{"formula": "the reaction TiCpCl3* + Si* → TiCpCl2* + SiCl* on Si-terminated C54-TiSi2(111)", "xc": "RPBE//rev-vdW-DF2", "remark": "the surface itself rearranges; the barrier may be too low, as DFT didn't follow the whole path; DFT didn't follow the whole path; the saddle is mainly another motion than the bond's breaking", "activation barrier from the separately adsorbed reactants [eV]": 1.21}
{"formula": "gaseous Re(O)Me", "case": "name: methyloxorhenium", "xc": "binary-encounter-Bethe (BEB) theory on Hartree-Fock orbitals with an ωB97M-V threshold", "remark": "not checked against measurements; Hartree-Fock's electronic state may differ from DFT's", "total electron-impact ionization cross section at 10 eV [Å²]": 0.198, "total electron-impact ionization cross section at 12 eV [Å²]": 0.642, "total electron-impact ionization cross section at 15 eV [Å²]": 1.55, "total electron-impact ionization cross section at 20 eV [Å²]": 3.62, "total electron-impact ionization cross section at 30 eV [Å²]": 6.47, "total electron-impact ionization cross section at 50 eV [Å²]": 8.75}
{"formula": "ligand exchange reaction [Pd(NH3)(H2O)3]²⁺ + NH3 → [Pd(NH3)2(H2O)2]²⁺ + H2O in water", "xc": "ωB97M-V/SMD//B3LYP-D4 with 12 explicit outer waters", "remark": "this method missed its lab check; the method's mean absolute error on like measurements is 1.8 log units", "log10 of the binding constant at 25 °C": 10.1, "standard Gibbs energy of reaction at 25 °C [kJ/mol]": -57.4}
{"formula": "cesium–platinum neutral-atom pair in isolation", "case": "lowest state found, impact parameter b = 0, vs. E_cm", "xc": "scalar-relativistic ωB97M-V", "remark": "not checked against measurements", "distance of closest approach (at 300 eV) [Å]": 1.031, "distance of closest approach (at 1000 eV) [Å]": 0.775, "distance of closest approach (at 3000 eV) [Å]": 0.570}
{"formula": "Si", "sg": "Fd-3m", "case": "fully relaxed (001)[110] shear deformation", "xc": "DFT-r2SCAN", "true shear stress (at 21% shear strain) [GPa]": 14.9, "true shear stress (at 24.5% shear strain) [GPa]": 16.3, "true shear stress (at 28% shear strain) [GPa]": 16.9, "true shear stress (at 29.8% shear strain) [GPa]": 16.8, "true shear stress (at 31.5% shear strain) [GPa]": 16.2}
{"formula": "reaction Ni(dmap)* → Ni(CH3N(CH3)CH2C(CH3)O)* + H* on Al/Ni-terminated NiAl(110)", "case": "dmap: 1-dimethylamino-2-propoxide", "xc": "optB88-vdW//rev-vdW-DF2", "remark": "this method puts whole depositions too far uphill", "reaction energy (each species adsorbed separately) [eV]": 0.83}
{"formula": "transition state of the gas-phase protolysis NiCp2 + CH3OH → Ni(CH3O)Cp + CpH", "case": "on the S = 1 surface", "xc": "ωB97X-D3(BJ)", "H-C distance (forming bond) [Å]": 1.26, "H-C Mayer bond order (forming bond)": 0.62}
{"formula": "amorphous SiO2 with 4.1×10¹⁴ OH/cm²", "case": "reaction O-H* + Mo(NMe2)4 → O-Mo(NMe2)3* + HNMe2 (Mo(NMe2)4 = tetrakis(dimethylamido)molybdenum) at a full inhibitor layer of (dimethylamino)trimethylsilane (bound by SiMe3(NMe2) + H* → SiC3H9* + C2H7N; 2.8 per nm²), 10 Pa gas pressure, 1.45 nm² cell", "xc": "transition-state theory on ωB97M-V//r2SCAN+rVV10", "remark": "not checked against measurements; from a constrained structure, not a true saddle; one patch of a glass that a learned potential made; the slab has a lower form; with estimated vibrations", "Arrhenius activation energy of the reaction from the adsorbed state (250 °C) [eV]": 2.31, "log10 of the rate constant of the reaction from the adsorbed state in s⁻¹ (250 °C)": -12.4, "log10 of the reverse rate constant in s⁻¹ (250 °C)": 4.6, "log10 of the reaction probability per collision (250 °C)": -26.1}
{"formula": "one K atom on free-standing monolayer InSe with one Se vacancy in the upper face", "case": "where it lands from below", "xc": "r2SCAN+rVV10", "remark": "this method missed its lab check", "height above the sheet's mid-plane [Å]": -4.94}
{"formula": "wurtzite-phase AlN in which 12.5% of the cations are replaced by magnesium and 12.5% by zirconium, with the substituents filling neighboring basal cation layers one by one", "case": "no applied stress or strain, modeled with an Al36Mg6Zr6N48 cell", "xc": "DFT-PBEsol", "static permittivity perpendicular to c (at fixed strain)": 9.76, "static permittivity along c (at fixed strain)": 10.82}
{"formula": "InGaZnO4 (R3m) with Hf on 25% of the Zn sites (3.1×10²¹ cm⁻³)", "case": "crystal with Ga and Zn in separate layers, periodic array of neutral dopants, at the undoped r2SCAN lattice, no spin-orbit coupling", "xc": "TASK on r2SCAN geometries", "remark": "the same calculation in HSE06 missed its lab check", "optical effective mass along c (undoped host with as many electrons in rigid bands) [m_e]": 1.10, "optical effective mass perpendicular to c (undoped host with as many electrons in rigid bands) [m_e]": 0.684}
{"formula": "sp²-bonded a-BN", "case": "reaction B-N + H2 → B-H + H-N of one molecule with one B-N bond, average of 3 typical bonds", "xc": "r2SCAN on r2SCAN+rVV10 geometries", "remark": "barely checked against measurements; the glass is a bond-switching model; probably about 0.2 eV too low, to judge by coupled cluster on molecules; at some sites the attacked bond doesn't fully break", "transition-state energy (relative to the free gas and the empty glass) [eV]": 2.04, "activation barrier (from the molecule's lowest state beside the bond) [eV]": 1.58}
{"formula": "a free-standing (111) film of 5 cation layers cut from monoclinic (P21/c) HfO2", "case": "with 2 × (O replaced by 2 F) on each face per 49 Å² cell", "xc": "one-shot HSE06 on r2SCAN+rVV10 orbitals and geometries", "remark": "not checked against measurements; the k-mesh can miss a band edge", "electron affinity (from the bulk band edge, mean of both faces) [eV]": 3.53}
{"formula": "amorphous In-Ga-Zn-O (In:Ga:Zn = 1:4:1)", "case": "O atom (neighbours Ga at 1.83 Å (which has 4 O), Ga at 1.86 Å (3 O), Zn at 1.86 Å (4 O); 3.09 Å from the defect) at an O vacancy (charge +1; the missing O was bonded to 2 Ga and 1 Zn; nearest metals Zn at 1.8 Å, Ga at 1.8 Å, Ga at 2.3 Å, Zn at 3.5 Å and In at 3.6 Å)", "xc": "LAK on r2SCAN geometries", "remark": "a learned potential made the glass; this form is never the stable one in HSE06", "net s spin on the atom (in its PAW sphere) [electrons]": 0.007, "net p spin on the atom (in its PAW sphere) [electrons]": 0.053}
{"formula": "β-Si3N4", "sg": "P6_3/m", "case": "O_N center, N site at Wyckoff position 2c (3-fold axis), q = -1", "xc": "DFT-r2SCAN", "displacement of O from the lattice site [Å]": 0.21}
{"formula": "conversion of adsorbed CHCHCHCC and adsorbed oxygen into adsorbed CCHCHCC and adsorbed OH on Mo(111)", "xc": "harmonic transition-state theory on RPBE//rev-vdW-DF2", "log10 of the forward rate constant in s⁻¹ (200 °C, per site at unit coverages)": 6.2, "log10 of the forward rate constant in s⁻¹ (300 °C, per site at unit coverages)": 7.4, "log10 of the forward rate constant in s⁻¹ (400 °C, per site at unit coverages)": 8.3, "log10 of the backward rate constant in s⁻¹ (300 °C, per site at unit coverages)": 10.8}
{"formula": "wurtzite AlN", "sg": "P6_3mc", "case": "As_Al center, neutral, defect concentration 1 × 10²⁰ cm⁻³", "xc": "PBEsol (partly with r2SCAN force constants) + T-matrix and Boltzmann transport", "remark": "the same calculation in r2SCAN missed its lab check", "lattice thermal conductivity at 300 K (perpendicular to c) [W/(m K)]": 107, "lattice thermal conductivity at 300 K (along c) [W/(m K)]": 103}
{"formula": "3-layer stack of H-MoTe2 in AbA BcB AbA stacking", "case": "site letters run upward, anions uppercase, doped between two symmetric gate electrodes, Fermi statistics at 300 K, nuclei fixed, step = V_above − V_below with each vacuum potential extrapolated to mid-height between the outermost atoms", "xc": "rev-vdW-DF2", "remark": "the same calculation in r2SCAN+rVV10 missed its lab check", "electrostatic potential step with 3×10¹³ electrons per cm² [mV]": 0.0}
{"formula": "N on O's site in amorphous In-Ga-Zn oxide (In:Ga:Zn = 3:2:1)", "case": "charge -1, as a nitride ion, with N bonded to Ga at 1.84 Å, Zn at 1.86 Å, In at 2.16 Å, In at 2.33 Å", "xc": "DFT-r2SCAN", "remark": "a learned potential made the glass", "highest harmonic wavenumber of the defect's atoms, with the host held [cm-1]": 792, "Bader charge of that N [e]": -1.54}
{"formula": "an S vacancy near the interface of amorphous Al2O3 on monolayer MoS2", "case": "1.5 Å into the monolayer MoS2 from interface 1, total charge +1, reaction: H in the S vacancy → the vacancy + H on a nearby anion", "xc": "r2SCAN+rVV10 + transition-state theory with a kT/h prefactor", "remark": "one path at one site in one model; not checked against measurements", "log10 of the zero-point-corrected forward rate per second (at 125 °C)": -9.4, "log10 of the zero-point-corrected forward rate per second (at 400 °C)": 0.0, "log10 of the zero-point-corrected reverse rate per second (at 125 °C)": -16.1, "log10 of the zero-point-corrected reverse rate per second (at 400 °C)": -4.0}
{"formula": "substrate-free 1L-TiS3 with one adsorbed O atom", "xc": "rev-vdW-DF2", "remark": "the same atoms are lower as another defect; not checked against measurements", "binding energy of the free neutral atom to the sheet (positive if bound) [eV]": 3.53}
{"formula": "a 3-atom Ag cluster on TiN(111), with a full layer of F in the places of the next N", "case": "lowest form found, unreacted with the surface", "xc": "DFT-PBEsol", "remark": "the same calculation in r2SCAN+rVV10 missed its lab check; a cluster changed between flat and heaped in this method; an idealized termination", "binding energy per atom against isolated adatoms (positive if bound) [eV]": 1.11, "energy to detach one atom as an isolated adatom [eV]": 1.36, "energy per atom relative to the bulk metal [eV]": 1.93, "binding energy per atom against free atoms (positive if bound) [eV]": 1.15}
{"formula": "amorphous In-Ga-Zn-O (In:Ga:Zn = 4:2:3)", "case": "O atom (bonded to 1 In, 1 Ga and 2 Zn at 1.91 to 2.25 Å), sample 6, generated by quenching, no defect introduced", "xc": "LAK on r2SCAN geometries", "remark": "such values missed their lab check; a learned potential made the glass", "quadrupole coupling C_Q of ¹⁷O [MHz]": -2.58}
{"formula": "pristine (0001) face of the α polymorph of Al2O3", "case": "ordered monolayer of the phosphonic acid C11H25O3P (R-PO(OH)2 → RPO3H* + H*, R = undecyl, H* on a surface anion), 5.11 molecules/nm², 1 per cell", "xc": "rev-vdW-DF2", "remark": "not checked against measurements; protons moved, so the layer isn't quite the equation's product; includes a rearrangement of the surface", "reaction energy per molecule (from the uncoated surface and the gas, negative if favourable) [eV]": -4.20, "reaction energy per area (from the uncoated surface and the gas, negative if favourable) [eV/nm²]": -21.5}